Relaxed structures from a DFT study of V on Au's site at the 1/2⟨110⟩ 60° dislocation in Au (Fm-3m)

They can include metastable forms and reference structures, such as a clean host or a free molecule. Learned potentials proposed many of the starting structures, and made any amorphous part.

The defect in the dipole's cell (Au629V, net moment 2.6 μB), relaxed in PBEsol with the first 429 atoms held:
630
Lattice="43.9403 0 -0.7218 1.2405 28.2963 0.7132 0 0 8.6613" pbc="T T T"
Au 36.045 0.956 -0.277
Au 20.598 1.246 -0.286
Au 27.482 3.318 -0.309
Au 32.586 3.256 -0.284
Au 22.343 3.484 -0.265
Au 42.462 10.467 -0.264
Au 44.093 12.923 -0.321
Au 37.706 3.279 -0.156
Au 29.203 5.614 -0.243
Au 34.266 5.583 -0.192
Au 24.117 5.735 -0.234
Au 30.933 7.942 -0.177
Au 25.957 8.037 -0.189
Au 40.888 8.031 -0.162
Au 37.557 10.347 -0.157
Au 39.202 12.779 -0.186
Au 40.848 15.215 -0.201
Au 42.473 17.647 -0.219
Au 41.219 1.049 -0.068
Au 39.33 5.637 -0.109
Au 35.922 7.942 -0.146
Au 42.842 3.41 -0.025
Au 3.418 10.666 0.269
Au 1.867 8.208 0.388
Au 1.799 15.387 0.369
Au 20.11 27.293 0.397
Au 40.818 26.998 0.543
Au 42.774 22.468 0.58
Au 0.494 5.775 0.713
Au 44.384 24.811 0.692
Au 2.457 1.239 0.805
Au 4.097 3.591 0.917
Au 7.662 1.351 1.085
Au 30.035 3.273 1.136
Au 18.012 1.334 1.193
Au 12.848 1.4 1.218
Au 35.143 3.259 1.212
Au 24.919 3.391 1.15
Au 19.751 3.582 1.217
Au 31.735 5.588 1.218
Au 26.666 5.664 1.198
Au 21.545 5.822 1.233
Au 5.761 5.899 1.224
Au 43.357 8.107 1.224
Au 40.011 10.398 1.245
Au 41.647 12.837 1.196
Au 43.294 15.285 1.17
Au 38.634 0.983 1.28
Au 9.334 3.659 1.262
Au 14.542 3.7 1.284
Au 36.798 5.597 1.295
Au 16.305 5.97 1.303
Au 33.429 7.931 1.283
Au 28.44 7.978 1.257
Au 38.409 7.977 1.301
Au 23.492 8.119 1.263
Au 18.646 8.322 1.307
Au 41.597 20.023 1.274
Au 43.805 1.14 1.448
Au 40.27 3.332 1.357
Au 41.872 5.698 1.374
Au 11.007 5.981 1.366
Au 9.122 8.33 1.445
Au 13.89 8.419 1.369
Au 20.42 10.669 1.357
Au 15.572 10.831 1.417
Au 10.721 10.801 1.496
Au 12.356 13.234 1.533
Au 17.24 13.196 1.471
Au 18.917 15.545 1.533
Au 4.005 22.616 1.545
Au 2.067 27.171 1.468
Au 5.866 10.718 1.619
Au 7.485 13.149 1.627
Au 9.132 15.587 1.625
Au 14.023 15.634 1.564
Au 10.79 18.008 1.618
Au 15.715 18.008 1.606
Au 7.477 20.34 1.625
Au 12.456 20.394 1.639
Au 9.081 22.722 1.625
Au 5.604 24.982 1.56
Au 7.237 27.334 1.633
Au 4.296 8.295 1.67
Au 4.246 15.476 1.737
Au 5.88 17.917 1.686
Au 2.531 20.204 1.712
Au 17.445 20.357 1.665
Au 14.144 22.739 1.703
Au 10.732 25.063 1.705
Au 0.971 10.565 1.813
Au 2.598 13.026 1.765
Au 0.98 17.745 1.847
Au 15.841 25.058 1.786
Au 12.407 27.382 1.825
Au 17.54 27.356 1.858
Au 41.772 24.726 1.986
Au 43.414 27.073 2.108
Au 1.488 3.501 2.22
Au 3.093 5.848 2.314
Au 5.052 1.319 2.366
Au 36.045 0.956 2.61
Au 20.598 1.246 2.601
Au 10.262 1.38 2.627
Au 27.482 3.318 2.578
Au 32.586 3.256 2.603
Au 22.343 3.484 2.622
Au 6.723 3.623 2.591
Au 29.203 5.614 2.644
Au 42.462 10.467 2.623
Au 44.093 12.923 2.566
Au 44.024 20.101 2.555
Au 15.429 1.388 2.66
Au 37.706 3.279 2.731
Au 11.938 3.695 2.737
Au 17.148 3.66 2.698
Au 34.266 5.583 2.695
Au 24.117 5.735 2.653
Au 18.942 5.908 2.709
Au 30.933 7.942 2.711
Au 35.922 7.942 2.741
Au 25.957 8.037 2.698
Au 40.888 8.031 2.725
Au 21.054 8.219 2.725
Au 37.557 10.347 2.73
Au 39.202 12.779 2.701
Au 40.848 15.215 2.687
Au 42.473 17.647 2.668
Au 41.219 1.049 2.819
Au 39.33 5.637 2.779
Au 8.383 5.939 2.796
Au 13.651 5.997 2.784
Au 11.514 8.386 2.846
Au 16.263 8.397 2.781
Au 22.843 10.556 2.78
Au 17.998 10.77 2.828
Au 42.842 3.41 2.863
Au 13.146 10.839 2.897
Au 19.678 13.114 2.891
Au 14.798 13.238 2.943
Au 1.439 22.538 2.922
Au 3.031 24.902 2.941
Au 6.713 8.3 2.967
Au 8.297 10.752 2.992
Au 9.92 13.196 3.019
Au 11.576 15.624 3.033
Au 16.472 15.608 2.99
Au 18.173 17.963 3.049
Au 6.548 22.679 3.028
Au 4.653 27.264 2.984
Au 5.044 13.1 3.134
Au 6.69 15.538 3.118
Au 8.333 17.971 3.086
Au 13.252 18.023 3.052
Au 4.998 20.283 3.091
Au 9.963 20.378 3.069
Au 14.952 20.387 3.098
Au 11.613 22.74 3.112
Au 8.168 25.039 3.072
Au 3.418 10.666 3.156
Au 3.428 17.845 3.199
Au 16.676 22.719 3.165
Au 18.393 25.019 3.232
Au 13.289 25.069 3.204
Au 9.827 27.364 3.191
Au 1.867 8.208 3.275
Au 1.799 15.387 3.256
Au 20.11 27.293 3.284
Au 14.975 27.384 3.3
Au 40.818 26.998 3.43
Au 42.774 22.468 3.467
Au 0.494 5.775 3.6
Au 44.384 24.811 3.579
Au 2.457 1.239 3.692
Au 4.097 3.591 3.804
Au 7.662 1.351 3.972
Au 30.035 3.273 4.023
Au 24.919 3.391 4.037
Au 18.012 1.334 4.08
Au 12.848 1.4 4.105
Au 35.143 3.259 4.099
Au 19.751 3.582 4.104
Au 9.334 3.659 4.149
Au 31.735 5.588 4.105
Au 26.666 5.664 4.085
Au 21.545 5.822 4.12
Au 5.761 5.899 4.111
Au 28.44 7.978 4.144
Au 43.357 8.107 4.111
Au 40.011 10.398 4.132
Au 41.647 12.837 4.083
Au 43.294 15.285 4.057
Au 38.634 0.983 4.167
Au 40.27 3.332 4.244
Au 14.542 3.7 4.171
Au 36.798 5.597 4.182
Au 16.305 5.97 4.191
Au 33.429 7.931 4.17
Au 38.409 7.977 4.188
Au 23.492 8.119 4.15
Au 18.646 8.322 4.194
Au 20.42 10.669 4.245
Au 41.597 20.023 4.161
Au 43.805 1.14 4.335
Au 41.872 5.698 4.261
Au 11.007 5.981 4.253
Au 9.122 8.33 4.332
Au 13.89 8.419 4.257
Au 15.572 10.831 4.304
Au 10.721 10.801 4.383
Au 12.356 13.234 4.42
Au 17.24 13.196 4.358
Au 18.917 15.545 4.42
Au 4.005 22.616 4.433
Au 5.604 24.982 4.447
Au 2.067 27.171 4.355
Au 5.866 10.718 4.506
Au 7.485 13.149 4.514
Au 9.132 15.587 4.512
Au 14.023 15.634 4.451
Au 10.79 18.008 4.505
Au 15.715 18.008 4.493
Au 7.477 20.34 4.512
Au 12.456 20.394 4.526
Au 9.081 22.722 4.512
Au 7.237 27.334 4.52
Au 4.296 8.295 4.557
Au 4.246 15.476 4.624
Au 5.88 17.917 4.573
Au 2.531 20.204 4.599
Au 17.445 20.357 4.552
Au 14.144 22.739 4.59
Au 10.732 25.063 4.592
Au 0.971 10.565 4.7
Au 2.598 13.026 4.652
Au 0.98 17.745 4.734
Au 15.841 25.058 4.673
Au 12.407 27.382 4.712
Au 17.54 27.356 4.746
Au 41.772 24.726 4.873
Au 43.414 27.073 4.996
Au 1.488 3.501 5.107
Au 3.093 5.848 5.201
Au 5.052 1.319 5.253
Au 44.024 20.101 5.442
Au 36.045 0.956 5.497
Au 20.598 1.246 5.488
Au 10.262 1.38 5.514
Au 15.429 1.388 5.547
Au 27.482 3.318 5.465
Au 32.586 3.256 5.49
Au 22.343 3.484 5.51
Au 6.723 3.623 5.478
Au 29.203 5.614 5.531
Au 24.117 5.735 5.54
Au 42.462 10.467 5.51
Au 44.093 12.923 5.453
Au 37.706 3.279 5.618
Au 11.938 3.695 5.624
Au 17.148 3.66 5.586
Au 34.266 5.583 5.582
Au 18.942 5.908 5.596
Au 30.933 7.942 5.598
Au 35.922 7.942 5.628
Au 25.957 8.037 5.586
Au 40.888 8.031 5.612
Au 21.054 8.219 5.612
Au 37.557 10.347 5.617
Au 39.202 12.779 5.588
Au 40.848 15.215 5.574
Au 42.473 17.647 5.555
Au 41.219 1.049 5.706
Au 39.33 5.637 5.666
Au 8.383 5.94 5.683
Au 13.651 5.997 5.671
Au 11.514 8.386 5.733
Au 16.263 8.397 5.668
Au 22.843 10.556 5.667
Au 17.998 10.77 5.715
Au 42.842 3.41 5.75
Au 13.145 10.839 5.784
Au 19.678 13.114 5.778
Au 14.798 13.238 5.83
Au 1.439 22.538 5.809
Au 3.031 24.902 5.828
Au 6.713 8.3 5.855
Au 8.297 10.752 5.879
Au 9.92 13.196 5.906
Au 11.576 15.624 5.92
Au 16.472 15.608 5.877
Au 13.252 18.023 5.939
Au 18.173 17.963 5.936
Au 6.548 22.679 5.916
Au 4.653 27.264 5.871
Au 3.418 10.666 6.043
Au 5.044 13.1 6.021
Au 6.69 15.538 6.005
Au 8.333 17.971 5.973
Au 4.998 20.283 5.978
Au 9.963 20.378 5.956
Au 14.952 20.387 5.985
Au 11.613 22.74 5.999
Au 8.168 25.039 5.959
Au 1.799 15.387 6.143
Au 3.428 17.845 6.086
Au 16.676 22.719 6.052
Au 18.393 25.019 6.119
Au 13.289 25.069 6.091
Au 9.827 27.364 6.078
Au 1.867 8.208 6.162
Au 20.11 27.293 6.171
Au 14.975 27.384 6.187
Au 40.818 26.998 6.317
Au 42.774 22.468 6.354
Au 0.494 5.775 6.487
Au 44.384 24.811 6.466
Au 2.457 1.239 6.579
Au 4.097 3.591 6.692
Au 7.662 1.351 6.859
Au 30.035 3.273 6.91
Au 24.919 3.391 6.925
Au 43.294 15.285 6.944
Au 18.012 1.334 6.968
Au 12.848 1.4 6.992
Au 35.143 3.259 6.987
Au 19.751 3.582 6.991
Au 9.334 3.659 7.037
Au 31.735 5.588 6.992
Au 26.666 5.664 6.973
Au 21.545 5.822 7.007
Au 5.761 5.899 6.998
Au 28.44 7.978 7.031
Au 23.492 8.119 7.038
Au 43.357 8.107 6.999
Au 40.011 10.398 7.019
Au 41.647 12.837 6.971
Au 41.597 20.023 7.048
Au 38.634 0.983 7.053
Au 40.27 3.332 7.131
Au 14.542 3.7 7.058
Au 36.798 5.597 7.069
Au 41.872 5.698 7.149
Au 11.007 5.981 7.14
Au 16.305 5.97 7.078
Au 33.429 7.931 7.057
Au 38.409 7.977 7.075
Au 18.646 8.322 7.081
Au 13.89 8.419 7.144
Au 20.42 10.669 7.131
Au 43.805 1.14 7.223
Au 9.122 8.33 7.219
Au 15.572 10.831 7.191
Au 17.24 13.196 7.245
Au 2.067 27.171 7.242
Au 10.721 10.801 7.27
Au 12.356 13.234 7.307
Au 18.917 15.545 7.307
Au 14.023 15.634 7.338
Au 4.005 22.616 7.32
Au 5.604 24.982 7.334
Au 4.296 8.295 7.444
Au 5.866 10.718 7.393
Au 7.485 13.149 7.402
Au 9.132 15.587 7.399
Au 10.79 18.008 7.392
Au 15.715 18.008 7.38
Au 7.477 20.34 7.399
Au 12.456 20.394 7.413
Au 17.445 20.357 7.439
Au 9.081 22.722 7.399
Au 7.237 27.334 7.407
Au 2.598 13.026 7.539
Au 4.246 15.476 7.511
Au 5.88 17.917 7.461
Au 2.531 20.204 7.486
Au 14.144 22.739 7.477
Au 10.732 25.063 7.479
Au 0.971 10.565 7.586
Au 0.98 17.745 7.621
Au 15.841 25.058 7.56
Au 12.407 27.382 7.599
Au 17.54 27.356 7.633
Au 41.772 24.726 7.76
Au 43.414 27.073 7.883
Au 1.488 3.502 7.994
Au 5.052 1.319 8.14
Au 3.093 5.848 8.088
Au 44.024 20.101 8.33
Au 10.262 1.38 8.401
Au 15.429 1.388 8.434
Au 6.723 3.623 8.365
Au 11.938 3.695 8.511
Au 17.148 3.66 8.472
Au 18.942 5.908 8.483
Au 21.054 8.219 8.499
Au 8.383 5.939 8.569
Au 13.651 5.997 8.558
Au 11.514 8.386 8.62
Au 16.263 8.397 8.555
Au 22.843 10.556 8.554
Au 17.998 10.77 8.602
Au 6.713 8.3 8.741
Au 13.146 10.839 8.671
Au 19.678 13.114 8.665
Au 14.798 13.238 8.717
Au 1.439 22.538 8.695
Au 3.031 24.902 8.715
Au 8.297 10.752 8.766
Au 9.92 13.196 8.793
Au 11.576 15.624 8.807
Au 16.472 15.608 8.764
Au 13.252 18.023 8.826
Au 18.173 17.963 8.823
Au 9.963 20.378 8.843
Au 6.548 22.679 8.802
Au 8.168 25.039 8.846
Au 4.653 27.264 8.757
Au 5.044 13.1 8.908
Au 6.69 15.538 8.892
Au 8.333 17.971 8.86
Au 4.998 20.283 8.865
Au 14.952 20.387 8.872
Au 11.613 22.74 8.886
Au 16.676 22.719 8.939
Au 3.428 17.845 8.973
Au 18.393 25.019 9.006
Au 13.289 25.069 8.977
Au 9.827 27.364 8.965
Au 14.975 27.384 9.074
Au 30.897 0.94 -0.379
Au 25.767 1.044 -0.36
Au 32.635 10.305 -0.126
Au 27.718 10.38 -0.125
Au 29.418 12.735 -0.063
Au 34.315 12.696 -0.103
Au 35.973 15.123 -0.088
Au 37.599 17.568 -0.061
Au 24.542 12.901 -0.034
Au 31.093 15.1 -0.012
Au 26.224 15.257 0.037
Au 32.766 17.47 0.03
Au 39.177 20.025 -0.029
Au 21.356 15.454 0.075
Au 27.926 17.64 0.101
Au 23.06 17.795 0.144
V 29.664 19.913 0.136
Au 34.382 19.93 0.083
Au 32.142 22.318 0.146
Au 37.478 22.382 0.122
Au 24.865 20.133 0.195
Au 19.937 20.301 0.223
Au 26.895 22.45 0.214
Au 33.899 24.609 0.185
Au 28.723 24.658 0.221
Au 21.754 22.604 0.27
Au 39.141 24.697 0.316
Au 23.524 24.862 0.301
Au 30.44 26.937 0.263
Au 35.596 26.932 0.288
Au 25.274 27.1 0.322
Au 33.464 0.939 1.091
Au 28.334 0.977 1.065
Au 23.185 1.143 1.116
Au 30.172 10.327 1.318
Au 35.1 10.312 1.309
Au 25.276 10.459 1.324
Au 36.76 12.732 1.305
Au 38.408 15.169 1.305
Au 40.026 17.601 1.316
Au 31.866 12.696 1.365
Au 26.978 12.81 1.392
Au 22.111 13.008 1.427
Au 33.536 15.083 1.4
Au 35.18 17.517 1.436
Au 28.655 15.167 1.454
Au 23.789 15.347 1.5
Au 30.327 17.534 1.501
Au 31.992 19.896 1.534
Au 36.77 19.992 1.488
Au 25.487 17.69 1.567
Au 20.622 17.889 1.6
Au 27.305 20.039 1.588
Au 29.524 22.3 1.591
Au 34.843 22.337 1.557
Au 31.302 24.611 1.646
Au 22.412 20.224 1.658
Au 40.105 22.422 1.676
Au 24.315 22.522 1.692
Au 19.211 22.672 1.725
Au 36.524 24.658 1.652
Au 26.113 24.766 1.707
Au 33.014 26.916 1.701
Au 27.864 26.996 1.729
Au 20.952 24.951 1.774
Au 38.202 26.967 1.825
Au 22.688 27.202 1.807
Au 30.898 0.941 2.507
Au 25.764 1.05 2.524
Au 32.636 10.303 2.759
Au 27.718 10.379 2.761
Au 29.417 12.736 2.822
Au 34.315 12.696 2.785
Au 35.974 15.121 2.8
Au 37.6 17.568 2.828
Au 24.542 12.898 2.852
Au 31.093 15.095 2.875
Au 26.218 15.238 2.923
Au 32.751 17.484 2.919
Au 39.184 20.024 2.853
Au 21.356 15.454 2.962
Au 27.898 17.573 2.993
Au 23.059 17.793 3.03
Au 29.657 19.921 2.994
Au 34.386 19.931 2.973
Au 32.216 22.322 3.032
Au 37.483 22.383 3.008
Au 24.859 20.13 3.084
Au 19.93 20.299 3.107
Au 26.911 22.431 3.101
Au 33.921 24.624 3.071
Au 28.717 24.663 3.111
Au 30.439 26.938 3.149
Au 21.754 22.604 3.158
Au 39.144 24.698 3.204
Au 23.524 24.862 3.189
Au 35.601 26.939 3.175
Au 25.273 27.1 3.209
Au 33.464 0.94 3.979
Au 28.335 0.975 3.952
Au 23.185 1.145 4.003
Au 30.172 10.326 4.204
Au 35.099 10.312 4.196
Au 25.275 10.456 4.211
Au 36.76 12.73 4.192
Au 38.409 15.168 4.192
Au 40.029 17.602 4.203
Au 31.867 12.687 4.253
Au 26.976 12.8 4.281
Au 22.11 13.007 4.314
Au 28.655 15.143 4.346
Au 33.533 15.088 4.285
Au 35.173 17.519 4.321
Au 23.788 15.345 4.388
Au 30.326 17.503 4.402
Au 32.009 19.901 4.446
Au 36.786 19.99 4.373
Au 34.862 22.339 4.446
Au 25.478 17.687 4.457
Au 20.624 17.888 4.488
Au 27.28 20.025 4.496
Au 22.396 20.222 4.545
Au 29.557 22.342 4.501
Au 31.315 24.618 4.527
Au 36.531 24.662 4.54
Au 40.109 22.421 4.564
Au 24.317 22.521 4.576
Au 19.208 22.671 4.611
Au 26.117 24.765 4.591
Au 33.017 26.92 4.59
Au 27.856 27.011 4.616
Au 20.951 24.951 4.661
Au 38.204 26.968 4.712
Au 22.687 27.203 4.694
Au 30.897 0.941 5.395
Au 25.765 1.048 5.417
Au 32.636 10.3 5.65
Au 27.717 10.377 5.65
Au 29.418 12.73 5.713
Au 34.314 12.698 5.67
Au 24.542 12.898 5.74
Au 35.973 15.122 5.685
Au 37.599 17.569 5.712
Au 39.184 20.026 5.748
Au 31.093 15.096 5.763
Au 26.219 15.239 5.812
Au 21.356 15.453 5.85
Au 32.75 17.485 5.81
Au 27.9 17.574 5.869
Au 23.06 17.795 5.921
Au 29.651 19.93 5.946
Au 34.386 19.931 5.853
Au 32.218 22.324 5.915
Au 37.483 22.383 5.896
Au 24.859 20.132 5.966
Au 19.931 20.3 6.001
Au 26.904 22.435 5.978
Au 21.753 22.604 6.043
Au 33.923 24.625 5.96
Au 28.717 24.663 5.992
Au 30.438 26.937 6.038
Au 39.143 24.698 6.092
Au 23.524 24.863 6.074
Au 35.602 26.939 6.063
Au 25.273 27.1 6.095
Au 28.334 0.976 6.839
Au 33.464 0.938 6.867
Au 23.185 1.143 6.891
Au 30.173 10.325 7.093
Au 35.099 10.313 7.083
Au 25.275 10.457 7.099
Au 31.865 12.695 7.138
Au 36.76 12.732 7.08
Au 38.408 15.169 7.079
Au 40.026 17.602 7.089
Au 26.976 12.807 7.17
Au 22.111 13.008 7.201
Au 33.536 15.085 7.17
Au 28.655 15.159 7.236
Au 35.18 17.518 7.205
Au 23.79 15.349 7.276
Au 30.326 17.531 7.304
Au 25.49 17.695 7.345
Au 36.77 19.992 7.259
Au 34.844 22.338 7.337
Au 20.622 17.889 7.375
Au 31.992 19.906 7.356
Au 27.307 20.054 7.406
Au 22.412 20.224 7.431
Au 29.517 22.3 7.411
Au 31.3 24.61 7.408
Au 36.523 24.658 7.429
Au 40.105 22.421 7.451
Au 24.314 22.522 7.462
Au 19.21 22.672 7.498
Au 26.112 24.767 7.477
Au 20.952 24.951 7.548
Au 33.014 26.916 7.478
Au 27.863 26.996 7.503
Au 38.201 26.967 7.6
Au 22.688 27.202 7.581
